Simulation summary

Crystal & Space group & Method & Remark & Formation energy [eV/atom] \\
\hline
Mg4RhPd2Ag & R-3m & SCAN & doubtful: it includes the strain energy of another functional's geometry & -0.60 \\
MgIn$_{2}$Te$_{4}$ & Ama2 & r2SCAN meta-GGA & - & -0.63 \\
tetragonal YBa$_{2}$Cu$_{3}$O$_{6}$ & P4/mmm & DFT (PBEsol) & - & -2.01 \\
HgGa$_{4}$As$_{4}$S & R3m & PET-OMAD-S (machine-learned potential) & - & -0.31 \\
Ti$_{3}$NbC$_{3}$ & Cmcm & HSE06 hybrid DFT & - & -0.89 \\
ZrNiAgSi$_{2}$ & I$\bar{4}$m2 & DFT-LDA & - & -0.53 \\
RbV$_{2}$S$_{2}$O & P4/mmm & DFT-LDA & doubtful: it includes the strain energy of another functional's geometry & -1.58 \\
Zr2CrAg & P4/mmm & r2SCAN meta-GGA & - & 0.11 \\
Mg$_{4}$AlGaO$_{7}$ & P6$_{3}$/mmc & SevenNet-0 (machine-learned potential) & - & -2.52 \\
AsS$_{2}$ & P$\bar{3}$m1 & RPA@r²SCAN & - & -0.05 \\
Sn$_{2}$HfSSe$_{5}$ & P3m1 & HSE06 hybrid DFT & doubtful: it includes the strain energy of another functional's geometry & -0.80 \\
CdPbHg$_{4}$Se$_{2}$Te$_{4}$ & C2 & BEEF-vdW & doubtful: it includes the strain energy of another functional's geometry & -0.13 \\